DFT results

We ran r2SCAN+rVV10 on TiO2(100) (P42/mnm) grown on AgYTe2(100) and found that its interfacial work of separation is 0.73 J/m2, its shortest nearest-neighbour distance across the interface is 2.16 Å and its interfacial dipole shift is -0.19 eV.
When RbLuO2(0001) with a BaHBr(101) overlayer is calculated with r2SCAN+rVV10 with HSE06 band edges, the valence band lineup (BaHBr measured from RbLuO2) is -3.32 eV and the conduction band lineup (BaHBr measured from RbLuO2) is -4.41 eV.
When InAs(100) with an AlSb(100) overlayer, fit 3 is calculated with r2SCAN+rVV10 with dielectric-dependent hybrid r2SCAN band edges (remark: this method missed its lab check), the conduction band lineup (AlSb measured from InAs) is 1.54 eV. Measurements on the interface of AlSb with InAs find a conduction band offset of 1.36 eV (AlSb's edge is the higher, 298 K).
We ran r2SCAN+rVV10 on ML ZrSe2 supported on Ir(100) (remark: the sheet didn't stay whole) and found that its unrelaxed interfacial cleavage energy is 2.549 J/m2, its sheet-to-surface distance is 2.387 Å, its contact work function is 5.739 eV and its E_vac(with sheet) − E_vac(without sheet) is -0.587 eV.
We ran a dielectric-dependent hybrid with spin–orbit coupling on the β-Ga1.75Al0.25O3/β-Ga2O3 heterojunction, (001) orientation, at the in-plane lattice constant of β-Ga2O3 and found that its conduction band lineup (β-Ga2O3 measured from β-Ga1.75Al0.25O3) is -0.177 eV, its calculated bandgap of β-Ga1.75Al0.25O3 is 5.231 eV and its calculated bandgap of β-Ga2O3 is 5.041 eV.
We ran r2SCAN+rVV10 with HSE06 band edges on Nb2O5(110) (B-type pentoxide structure) covered by Os(0001) and found that its Schottky barrier Φn is 1.29 eV.
We ran a dielectric-dependent hybrid with spin–orbit coupling on the PbSnO3/KTaO3 heterojunction, (001) orientation, at the in-plane lattice constant of PrScO3 (remark: this method failed a lab check: barrier for electrons) and found that its conduction band lineup (KTaO3 measured from PbSnO3) is 0.119 eV.
When Pm-3m Ca3PN(110) on P21/c Ca3WO6(10-1) is calculated with r2SCAN+rVV10 with HSE06 band edges, the valence band lineup (Ca3PN measured from Ca3WO6) is 4.04 eV and the conduction band lineup (Ca3PN measured from Ca3WO6) is 1.04 eV.
We ran r2SCAN+rVV10 with dielectric-dependent hybrid r2SCAN band edges on CuInS2(110) with a ZnSe(110) overlayer (remark: this method missed its lab check) and found that its conduction band lineup (ZnSe measured from CuInS2) is 0.88 eV.
We ran dielectric-dependent PBE0 on a-Y2O3 deposited on Si (remark: a learned potential made the glass; this method failed its lab check) and found that its calculated electronic band gap of the insulating layer is 5.463 eV.
We ran r2SCAN+rVV10 on YGe(001) grown on rhombohedral MoS2(0001) (remark: this method failed a lab check: work of separation) and found that its interfacial work of separation is 0.76 J/m2.
We ran r2SCAN+rVV10 on ZrTe(11-20) grown on hexagonal BN(0001) (remark: this method failed a lab check: work of separation) and found that its interfacial work of separation is 0.29 J/m2.
We ran r2SCAN+rVV10 on Fm-3m Cu(110) on F-43m BP(110) and found that its shortest nearest-neighbour distance across the interface is 2.09 Å and its interfacial dipole shift is -0.90 eV.
When 1T'-MoTe2(001) grown on Hf2Si(211) is calculated with r2SCAN+rVV10, the interfacial work of separation is 1.25 J/m2, the shortest nearest-neighbour distance across the interface is 2.70 Å and the junction contact potential is 0.58 eV.
When monolayer phosphorene on NbS2 is calculated with r2SCAN+rVV10, the unrelaxed interfacial cleavage energy is 0.348 J/m2, the sheet-to-surface distance is 3.282 Å, the contact work function is 6.255 eV and the E_vac(with sheet) − E_vac(without sheet) is -0.952 eV.
When Ir(110) grown on Cu2S(102) is calculated with r2SCAN+rVV10 (remark: this method failed a lab check: work of separation), the interfacial work of separation is 3.08 J/m2.
When Ge substituting for Ga at the Al(001)/GaAs(001) interface, As-terminated (impurity sheet density 1.56×10¹⁴ cm⁻²) is calculated with r2SCAN meta-GGA (remark: the reference site may not be converged; an idealized interface; this method failed its lab check on Si and Ge), the dopant energy at the interface relative to that in bulk GaAs is -0.61 eV.
When Co2AlSi2(01-11) grown on tetragonal YSi2(001) is calculated with r2SCAN+rVV10, the interfacial work of separation is 2.37 J/m2, the shortest nearest-neighbour distance across the interface is 2.18 Å and the junction contact potential is 0.07 eV.
We ran r2SCAN meta-GGA on Ge(111)/NiGe(101) heterointerface with As atoms occupying Ge sites (impurity sheet density 1.79×10¹⁴ cm⁻²) (remark: a lone dopant may differ; an idealized interface; this method failed its lab check) and found that its energy for Ge-site substitution in the NiGe interior with respect to the main interfacial site is 0.58 eV.
When MoSeTe/WSTe bilayer is calculated with HSE06 with r2SCAN's spin-orbit shift, the calculated bandgap of WSTe is 1.649 eV and the calculated bandgap of MoSeTe is 1.592 eV.
When NiGe(212)/Ge(001) interface with Pt substituted for Ni (impurity sheet density 1.55×10¹⁴ cm⁻²) is calculated with r2SCAN meta-GGA (remark: the contact is strongly strained; an idealized interface; this method failed its lab check), the dopant energy at the interface relative to that in bulk NiGe is -0.17 eV.
We ran r2SCAN with HSE06 band edges on an YPt3/GaAs(110) Schottky junction (remark: this method failed its lab check) and found that its Schottky barrier Φn is 0.85 eV and its Schottky barrier Φp is 0.38 eV.
We ran r2SCAN+rVV10 on P21/c La2SiO5(100) on Im-3m Fe(110) (remark: an idealized interface; this method failed its lab check) and found that its relaxed-ion inverse interface capacitance is -1.1 m²/F and its relaxed-ion equivalent oxide thickness change ΔEOT is -0.4 Å.
When BaSnO3/Sr0.5Ca0.5Zr0.75Hf0.25O3 on BaSnO3(001) is calculated with a dielectric-dependent hybrid with spin–orbit coupling, the valence band lineup (BaSnO3 measured from Sr0.5Ca0.5Zr0.75Hf0.25O3) is -0.034 eV, the calculated bandgap of BaSnO3 is 3.031 eV and the calculated bandgap of Sr0.5Ca0.5Zr0.75Hf0.25O3 is 6.009 eV.